Compound; Case; Theory; Remark; Result
O vacancy with added S near the amorphous Al₂O₃/amorphous InGaZnO₄ interface; 0.4 Å from interface 2 on the amorphous Al₂O₃ side; HSE06; "one site in one model; the defect moves or rebonds away from this site; includes a wider rearrangement of the stack; an unsure charge correction; its depth differs with its charge; this method missed its lab check"; (+6/+2) charge transition level above the VBM of amorphous InGaZnO₄ 1.54 eV
V_O + H + F complex near the a-SiO₂/a-InGaZnO₄ interface; 1.2 Å from interface 2 on the amorphous InGaZnO₄ side; r2SCAN; "one site in one model; a metastable level in HSE06; the glass itself may hold the carrier; the same calculation in HSE06 missed its lab check"; (+1/0) charge transition level above the VBM of amorphous InGaZnO₄ 1.43 eV
C replacing O near the interface of an amorphous HfO₂ layer on amorphous InGaZnO₄; 3.1 Å from interface 1 on the amorphous InGaZnO₄ side; HSE06; "one site in one model; one charge is only metastable; includes a wider rearrangement of the stack; this method missed its lab check"; (0/-1) charge transition level above the VBM of amorphous InGaZnO₄ 3.69 eV